HfMoV₂S₈ (space group P2/m) by LDA => near-Fermi-level density of states (DOS, window half-width ≈ 0.4 eV) 0.652 states/eV per atom
ordered Co₂Ge₀.₅Si₀.₅ (space group Pmn2₁) by LAK => near-Fermi-level density of states (DOS, window half-width ≈ 0.4 eV) 0.596 states/eV per atom, DOS spin polarization near EF -42.30 %, max. atomic spin moment ms 1.259 μB
Mg10TlGa (space group C2) by revTPSS => near-Fermi-level density of states (DOS, window half-width ≈ 0.4 eV) 0.383 states/eV per atom
Hf₃Zr₃Al₆C₁₀ (space group P3m1), +4.5% biaxial strain in the (11-20) plane by LDA => near-Fermi-level density of states (DOS, window half-width ≈ 0.4 eV) 0.101 states/eV per atom
HfMn (space group P-6m2) by r²SCAN+rVV10 => near-Fermi-level density of states (DOS, window half-width ≈ 0.4 eV) 0.780 states/eV per atom, max. atomic spin moment ms 3.515 μB
CuCo2S4 (space group Fd-3m), -0.8% biaxial strain in the (001) plane by PBE => near-Fermi-level density of states (DOS, window half-width ≈ 0.4 eV) 0.482 states/eV per atom, ΔE vs. the undeformed cell 1.123 meV per atom, mean in-plane stress (negative in compression) -1.465 GPa
W₁₂TaMo (space group P-1) by PBE+rVV10L => near-Fermi-level density of states (DOS, window half-width ≈ 0.4 eV) 0.434 states/eV per atom
Ag5CuSn2 (space group P21/m), +1.2% uniaxial strain along [001] by PBEsol => near-Fermi-level density of states (DOS, window half-width ≈ 0.4 eV) 0.255 states/eV per atom, ΔE vs. the undeformed cell 0.541 meV per atom, longitudinal stress in uniaxial tension (+) or compression (−) 0.863 GPa
Nb3TiO8 (space group Cmmm) by PBEsol => near-Fermi-level density of states (DOS, window half-width ≈ 0.4 eV) 0.524 states/eV per atom
Hf₂CN (space group Fd-3m) by PBEsol => near-Fermi-level density of states (DOS, window half-width ≈ 0.4 eV) 0.222 states/eV per atom, energy relative to the R-3m ordering 0.226 meV per atom
ordered Hf₀.₅Zr₀.₅As₂ (space group Pmn2₁), +3% biaxial strain in the (100) plane, other dimensions held by rSCAN => near-Fermi-level density of states (DOS, window half-width ≈ 0.4 eV) 0.150 states/eV per atom
P (space group Cmce) by RPBE => near-Fermi-level density of states (DOS, window half-width ≈ 0.4 eV) 0.073 states/eV per atom
CuZnO₂ (space group P3m1) by PBEsol => near-Fermi-level density of states (DOS, window half-width ≈ 0.4 eV) 0.647 states/eV per atom, Voigt–Reuss–Hill shear modulus 26.59 GPa, isotropic Young's modulus in the Voigt–Reuss–Hill (VRH) scheme 75.27 GPa, C11 188.4 GPa, C12 133.2 GPa, C13 119.0 GPa
La₃TiAl₂O₉ (space group P4/mmm) by PBE => near-Fermi-level density of states (DOS, window half-width ≈ 0.4 eV) 0.162 states/eV per atom, DOS spin polarization near EF 32.44 %
Ti₄NiP (space group P4/mcc), -0.75% biaxial strain in the (100) plane by revPBE => near-Fermi-level density of states (DOS, window half-width ≈ 0.4 eV) 1.012 states/eV per atom
Ba₃W₂O₈ (space group R-3m), on the lattice of Ba3Cr2O8 by PBE (remark: doubtful) => near-Fermi-level density of states (DOS, window half-width ≈ 0.4 eV) 0.581 states/eV per atom
Zr2TaCo2Si3 (space group Cmc21), -1.6% biaxial strain in the (001) plane by PW91 => near-Fermi-level density of states (DOS, window half-width ≈ 0.4 eV) 0.646 states/eV per atom
TiCrAlC (space group P3m1), at 2 GPa by r2SCAN => near-Fermi-level density of states (DOS, window half-width ≈ 0.4 eV) 0.589 states/eV per atom
Sn5Ge7 (space group P3) by LDA => near-Fermi-level density of states (DOS, window half-width ≈ 0.4 eV) 0.140 states/eV per atom
LiMn2O4 (space group Imma) by PBEsol (remark: not the ground state) => near-Fermi-level density of states (DOS, window half-width ≈ 0.4 eV) 0.444 states/eV per atom, DOS spin polarization near EF 48.38 %, max. atomic spin moment ms 2.782 μB
ordered Bi₂Se₀.₇₅S₀.₂₅ (space group P3m1) by r²SCAN+D3(BJ) => near-Fermi-level density of states (DOS, window half-width ≈ 0.4 eV) 0.429 states/eV per atom
Zr₂Ti₄NbN₇ (space group R-3m) by PBE => near-Fermi-level density of states (DOS, window half-width ≈ 0.4 eV) 0.411 states/eV per atom
ordered Ta₀.₅Nb₀.₅C (space group Cm) by PBE => near-Fermi-level density of states (DOS, window half-width ≈ 0.4 eV) 0.330 states/eV per atom
TeSe₃ (space group P4/mmm) by LDA => near-Fermi-level density of states (DOS, window half-width ≈ 0.4 eV) 0.577 states/eV per atom